DFT results

crystal	symmetry	case	method	remark	mean electron mass [electron masses]
C2H8MgN2O4Se2	P21/c	at 8 GPa	rVV10	-	0.65
monoclinic Pb₃Cd₂O₈	No. 12	-	r2SCAN	-	0.18
orthorhombic ZnCd₂SSe₂	No. 36	+2.4% strain along [100], no Poisson relaxation	mBJ	-	0.20
trigonal CoInMgCl₆	No. 149	-	vdW-DF2	-	1.94
monoclinic ScNa₂SbSe₄	No. 10	-	PBEsol	doubtful	0.21
cubic GaLiK₂F₆	No. 225	-	vdW-DF3-opt2	-	0.68
rhombohedral HgRb₂Cs₂Sb₂	No. 166	-	HSE06	-	0.28
C6N6O3	P21	+0.75% biaxial strain in the (001) plane	r2SCAN+D3(BJ)	doubtful: the cell may not be fully relaxed	2.69
rhombohedral Ga₂SeS	No. 160	+1% (0001) biaxial strain	r2SCAN+D3(BJ)	-	0.18
tetragonal Bi₂NiRuTi₂	No. 122	-	HLE17	doubtful: the gap is so narrow that the bands may be inverted	0.87
monoclinic HgSnPbSe₃	No. 11	-	PBEsol	-	0.22
monoclinic C₃H₆N₆O₅	No. 14	pressurized to 6 GPa	PBEsol+D3(BJ)	-	4.61
monoclinic Pd₄SrBa₃Te₄	No. 5	(010) plane strained biaxially by +1.5%, remaining dimensions unchanged	r2SCAN	-	0.15
hexagonal PdCaO₃	No. 194	pressurized to 12 GPa	HSE06	-	0.79
rhombohedral C₆H₁₈Cr₂N₁₂	No. 148	pressurized to 2 GPa	HSE06	-	2.51
orthorhombic In₃AlN₄	No. 38	-	TASK	-	0.15